We ran HSE06+D3 on Pb16O15Te (space group P1) (no spin) and found that its density is 9.09 g/cm³.
When Cu2BaTe2 (space group Pnma) is calculated with DFT (r2SCAN), the energy of formation is -0.87 eV/atom.
When Zn7MgSr3 (space group Cmcm) is calculated with DFT (r2SCAN), the density is 4.52 g/cm³, the energy above competing phases is 29 meV/atom, the cohesive energy is 1.79 eV/atom and the states at Fermi level is 0.58 per eV per atom.
We ran DFT (r2SCAN) on Ag2VO2(AsO4) (space group P-1) and found that its electronic permittivity by r2SCAN is 4.77.
We ran r2SCAN+rVV10 on the (112) surface plane of InZnGeAs3 (space group Cm) and found that its surface energy is 0.78 J/m2.
When Ag2In2TeS3 (space group C2) is calculated with r2SCAN+rVV10, the density is 5.29 g/cm³, the energy above competing phases is 41 meV/atom and the cohesive energy is 3.38 eV/atom.
We ran r2SCAN+rVV10 on the (001) surface of Gd2Os (space group I4/mmm) and found that its surface energy is 0.80 J/m2.
When Ca2GeO4 (space group Pnma) is calculated with r2SCAN, without spin-orbit coupling, over all directions, the mean electron mass is 0.48 m_e.